DFT results

At the r²SCAN level, Ta2Cu (P4/mmm) shows a density of states N(E) averaged over approximately E_F ± 0.2 eV of 0.554 states/eV per atom and an avg. Fermi velocity v_F of 4.950 10⁵ m/s.

At the PBEsol level, Lu2AgTl (Fm-3m, no. 225) (6 GPa) shows a density of states N(E) averaged over approximately E_F ± 0.2 eV of 0.755 states/eV per atom and an avg. Fermi velocity v_F of 2.834 10⁵ m/s.

According to PBEsol, AuPdSn2 (P-3m1) (on the lattice of AuInSn2) has a density of states N(E) averaged over approximately E_F ± 0.2 eV of 0.464 states/eV per atom and an avg. Fermi velocity v_F of 7.943 10⁵ m/s.

According to LAK, HfPt5 (F-43m, no. 216) has a density of states N(E) averaged over approximately E_F ± 0.2 eV of 0.483 states/eV per atom.

According to PBE, ordered VSe0.5S0.5 (Pmmn, no. 59) (biaxial ε_∥ = -0.8%, (010) plane) has a density of states N(E) averaged over approximately E_F ± 0.2 eV of 0.843 states/eV per atom.

According to WC, Ti5NiBSi2 (Amm2, no. 38) (biaxial ε_∥ = -1%, (001) plane) has a density of states N(E) averaged over approximately E_F ± 0.2 eV of 0.942 states/eV per atom, an E_strain of 2.287 meV atom⁻¹ and a direction-averaged in-plane stress σ_ip (positive for tension) of -2.913 GPa.

According to PBE, CaPb2 (P63/mmc) (-3% biaxial strain in the (0001) plane) has a density of states N(E) averaged over approximately E_F ± 0.2 eV of 0.415 states/eV per atom.

According to PBE, Ni2Al (P-3m1, no. 164) (biaxial ε_∥ = +2%, (11-20) plane) has a density of states N(E) averaged over approximately E_F ± 0.2 eV of 0.532 states/eV per atom.